{"formula": "HgSc2O4", "sg": "C2/m", "xc": "r²SCANh", "volume [Å³/atom]": 12.5}